DFT results

Ir-Cd compound IrCd₂ (Fm3̄m) / N12 / bulk modulus: 100 GPa
Co-Fe-Al compound Co₂FeAl (P4/mmm) / PET-OMat-S (machine-learned potential) / bulk modulus: 182 GPa
ordered BeZn₂S₂.₅Se₀.₅ (P3m1) / MACE-MPA-0 (machine-learned potential) / bulk modulus: 73 GPa
ordered Ta₂W₀.₅Mo₀.₅Ru (Amm2) / PET-OMAD-S (machine-learned potential) / bulk modulus: 243 GPa
ordered Hg₀.₂Zn₀.₈S₀.₂Se₀.₈ (R3m) / DFT-PBEsol / bulk modulus: 63 GPa
Ba₂Mg₂As₂O (I4/mmm) / MACE-MPA-0 (machine-learned potential) / bulk modulus: 34 GPa
MgAu2Ga (P4/mmm) / DFT (r2SCAN) / bulk modulus: 102 GPa
Mg-Au-Al compound MgAuAl₄ (C2/m) / hybrid DFT (HSE06) / bulk modulus: 82 GPa
Ca-Rh-Ag compound Ca₂Rh₂Ag (Immm) / PET-OMAD-S (machine-learned potential) / bulk modulus: 83 GPa
vanadium niobium carbide VNbC₂ (I4₁/amd) / DFT-PBEsol / bulk modulus: 317 GPa
Ta-Ir-Ga compound TaIr₂Ga (I4/mmm) / MACE-MPA-0 (machine-learned potential) / bulk modulus: 280 GPa
ordered Mg₁.₅Hg₀.₅MnSe₃ (P3m1) / DFT-PBEsol (remark: not the ground state) / bulk modulus: 51 GPa
magnesium silver boride Mg₂Ag₆B (Fm3̄m) / PET-MAD-S 1.6 (machine-learned potential) / bulk modulus: 85 GPa
Ta-Nb-Ir compound Ta₂NbIr (Ama2) / DFT-PBEsol / bulk modulus: 255 GPa
LaNbSe4 (C2/c) / MACE-MPA-0 (machine-learned potential) / bulk modulus: 42 GPa
Mn-Co-Al compound Mn₂Co₃Al (Cmmm) / MACE-MPA-0 (machine-learned potential) / bulk modulus: 171 GPa